1. tetragonal Cu2Se (#96): HSE06 calculated lowest direct bandgap 1.59 eV; vs expt.: Cu2Se (fluorite, Fm-3m): band gap = 1.2 eV (300 K, direct, uncertain)
2. monoclinic Mg3As2I12 (#3): HSE06 calculated lowest direct bandgap 2.94 eV, ρ 4.18 g/cm3
3. tetragonal Zn2BeSe2Br2 (#113): HSE06 calculated lowest direct bandgap 3.81 eV, ρ 3.31 g/cm3, energy above the convex hull of competing phases 35 meV per atom
4. monoclinic Ca2Zr7O16 (#12): HSE06 calculated lowest direct bandgap 5.11 eV, calculated electronic band gap Eg with SOC included 5.11 eV